Within harmonic transition-state theory on optB88-vdW//rev-vdW-DF2, HCOOH(ads) → CHOH(ads) + O(ads) on Ru(101̄5) with 1.2 nm⁻² of preadsorbed 2,3-dimethylbutadiene (1.69 nm² cell, dmbd: 2,3-dimethylbutadiene) (remark: the same calculation in rev-vdW-DF2 missed its lab check on clean surfaces' barriers; any barrier to entering the layer is left out) is found to have a log10 of the reaction probability per collision from the gas (300 °C, if the layer doesn't block it) of 0.0.
the reaction CoCp(CO)2* → Co(CO)2* + (Cp)* on Co/Si-terminated CoSi(100) precovered with 14.1 Si per nm² (1.56 nm² cell) was studied in harmonic transition-state theory on RPBE//rev-vdW-DF2 (remark: the barrier may be too high, as the path starts above the reactants' lowest state; the surface itself rearranges; DFT didn't follow the whole path; may be too fast, as any rise to the separated fragments isn't counted), where its log10 of the reaction probability per collision from the gas (300 °C) equals -10.4.
the reaction (CH3)3CNH2* → CH3C(CH2)(CH3)NH2* + H* on Rh(111) precovered with 3.0 CH2CHCH2 per nm² (1.01 nm² cell) was studied in harmonic transition-state theory on RPBE//rev-vdW-DF2 (remark: any barrier to entering the layer is left out; may be too fast, as any rise to the separated fragments isn't counted), where its log10 of the reaction probability per collision from the gas (300 °C, if the layer doesn't block it) equals -25.7.
Within harmonic transition-state theory on optB88-vdW//rev-vdW-DF2, the dissociation of adsorbed IrCl(CO)₃ to adsorbed IrCl(CO)₂ and CO on the Ir(111) surface with C₂H₅ preadsorbed at a coverage of 3.9 nm⁻² (periodic surface cell of 1.03 square nanometres) (remark: the same calculation in rev-vdW-DF2 missed its lab check on clean surfaces' barriers; the layer rearranges into a higher form than its reference, and a lower one may exist; may be too fast, as any rise to the separated fragments isn't counted) is found to have a log10 of the reaction probability per collision from the gas (300 °C, if the layer doesn't block it) of 0.0.
the reaction Cu(hfac)2* → Cu(CF3C(O)CC(CF3)O)(hfac)* + H* on Al-terminated θ-CuAl2(001) precovered with 1.6 CH3CH(CH2)CH3 per nm² (1.83 nm² cell, hfac: hexafluoroacetylacetonate) was studied in harmonic transition-state theory on RPBE//rev-vdW-DF2 (remark: the layer has a lower arrangement that the search missed; the surface itself rearranges; the layer rearranges into a lower form than its reference; may be too fast, as any rise to the separated fragments isn't counted), where its log10 of the reaction probability per collision from the gas (300 °C, if the layer doesn't block it) equals -7.4.
the reaction Mo(PhEt)2* → Mo(PhEt)* + PhEt* on Mo(110) precovered with 9.1 CO per nm² (1.75 nm² cell, PhEt: ethylbenzene) was studied in harmonic transition-state theory on optB88-vdW//rev-vdW-DF2 (remark: the same calculation in rev-vdW-DF2 missed its lab check on clean surfaces' barriers; the path may rise further; any barrier to entering the layer is left out; only an estimate, as no saddle converged; may be too fast, as any rise to the separated fragments isn't counted), where its log10 of the reaction probability per collision from the gas (300 °C, if the layer doesn't block it) equals 0.0.
Within harmonic transition-state theory on optB88-vdW//rev-vdW-DF2, Cl loss from MoCl₄* to form MoCl₃* and Cl* on the Si-terminated (112) facet of tetragonal-phase MoSi₂ already carrying 16.9 Si adatoms per nm² (periodic surface cell of 1.24 square nanometres) (remark: the same calculation in rev-vdW-DF2 missed its lab check on clean surfaces' barriers; the layer has a lower arrangement that the search missed; the surface itself rearranges; counts from the reactant's rearranged layer; the barrier may be too low, as DFT didn't follow the whole path; may be too fast, as any rise to the separated fragments isn't counted) is found to have a log10 of the reaction probability per collision from the gas (300 °C) of 0.0.